Computed values

PET-OMat-S (machine-learned potential) predicts that Ir3RuSi8 (C2/m) has a frequency of the lowest Γ-point optical mode (negative values denote imaginary frequencies) of 71.45 cm-1.
PET-OMat-S+D3(BJ) (machine-learned potential) predicts that Ga2PAs (P3m1) has a frequency of the lowest Γ-point optical mode (negative values denote imaginary frequencies) of 56.45 cm-1.
PET-OMat-S (machine-learned potential) gives WHfN2 (P-6m2) a frequency of the lowest Γ-point optical mode (negative values denote imaginary frequencies) of 114.5 cm-1.
PBE gives HfZrO4 (P-4m2) (-2.25% biaxial strain in the (001) plane) a frequency of the lowest Γ-point optical mode (negative values denote imaginary frequencies) of 100.1 cm-1 and a relative permittivity εr (electronic contribution, averaged over directions) of 5.234.
MACE-MPA-0 (machine-learned potential) gives NbTaAl2O8 (Immm) a frequency of the lowest Γ-point optical mode (negative values denote imaginary frequencies) of -77.15 cm-1.
WC predicts that mercury sulfide (P63mc) ((0001) biaxial strain, ε = +0.75%) has a frequency of the lowest Γ-point optical mode (negative values denote imaginary frequencies) of 19.10 cm-1.
PBE gives tin disulfide (Fd-3m) (ε_biax = +1% in the (001) plane, all other strains zero) a frequency of the lowest Γ-point optical mode (negative values denote imaginary frequencies) of 59.99 cm-1.
PET-MAD-S 1.6 (machine-learned potential) gives AlHf4N3 (P63/mmc) a frequency of the lowest Γ-point optical mode (negative values denote imaginary frequencies) of 39.75 cm-1.
MACE-MPA-0 (machine-learned potential) predicts that InGaB2N4 (P2/m) has a frequency of the lowest Γ-point optical mode (negative values denote imaginary frequencies) of 92.18 cm-1.
SevenNet-l3i5 (machine-learned potential) predicts that NiLa2SiO6 (P-1) has a frequency of the lowest Γ-point optical mode (negative values denote imaginary frequencies) of 54.32 cm-1.
MACE-MPA-0+D3(BJ) (machine-learned potential) gives ordered Hf0.6Zr0.4Se2 (P-3m1) a frequency of the lowest Γ-point optical mode (negative values denote imaginary frequencies) of 12.85 cm-1.
PBEsol predicts that SnCdSi2O6 (C2/c) has a frequency of the lowest Γ-point optical mode (negative values denote imaginary frequencies) of 61.33 cm-1, a relative permittivity εr (electronic contribution, averaged over directions) of 3.987 and a n_avg (long-wavelength limit, mean over directions) of 1.997.